formula & system & functional & remark & base-10 logarithm of the reaction rate in s⁻¹ per unoccupied site, starting from the gaseous reactant at 1 Torr and 25 °C & base-10 logarithm of the reaction rate in s⁻¹ per unoccupied site, starting from the gaseous reactant at 1 Torr and 250 °C & base-10 logarithm of the reaction rate in s⁻¹ per unoccupied site, starting from the gaseous reactant at 1 Torr and 600 °C & decadic logarithm of the barrier-crossing rate constant in s⁻¹ from the adsorbed state at 25 °C & decadic logarithm of the barrier-crossing rate constant in s⁻¹ from the adsorbed state at 250 °C & decadic logarithm of the barrier-crossing rate constant in s⁻¹ from the adsorbed state at 600 °C \\
\hline
(101) surface of α-cristobalite SiO$_2$ with a single-silanol density of 4.9 nm⁻² & etch step (*O)GeF3 + HCl(g) → *OH + GeClF3(g) (HCl breaking the last Ge-O back bond; once the site has reacted with 2 HF; Ge in place of the reacting Si atom; the site also has a dative bond to *OH), simulation cell of 1.63 nm² & transition-state theory on HSE06-D3(BJ)//r²SCAN+rVV10 with a ωB97M-V cluster correction & r2SCAN+rVV10 missed its lab check on barriers & -10.8 & -5.1 & -1.9 & -7.5 & 0.9 & 5.4 \\
Si(110) surface with each topmost Si atom bonded to one H atom & etch step H2O2(g) → H2O (near the surface, with no covalent bond to it) + O (on the site's own Si and its neighbour Si), with the surface's Si-Si (the named bond) parted (the first reaction of H2O2 near the Si-Si chain bond of (*Si)(*SiH)SiF2; once the site has reacted with 1 HF), simulation cell of 1.25 nm² & transition-state theory on HSE06-D3(BJ)//r²SCAN+rVV10 & r2SCAN+rVV10 missed its lab check on barriers; another bond may react more easily & -4.7 & -2.0 & -0.3 & 1.5 & 5.8 & 8.1 \\